YAg(110) (Pm-3m)/MnIr(110) (P4/mmm) was studied in r2SCAN+rVV10, where its work of separation equals 3.39 J/m², its shortest distance across equals 2.57 Å and its contact potential equals -1.48 eV. Within r2SCAN+rVV10, CdCl2(0001) (R-3m)/B4C(010) (Cm) is found to have a work of separation of 0.17 J/m², a shortest distance across of 3.13 Å and an interface dipole of -0.10 eV. Ca2V2O7(101) (P-1)/Ba2OTe(001) (P4/nmm) was studied in r2SCAN+rVV10, where its work of separation equals 0.47 J/m², its shortest distance across equals 2.79 Å and its interface dipole equals -0.16 eV. Au(001) on Si-ended Mo5Si3(110) (W5Si3 structure) was studied in r2SCAN+rVV10, where its work of separation equals 2.59 J/m², its work of adhesion (at most twice the metal's surface energy) equals 2.59 J/m² and its spacing equals 1.60 Å.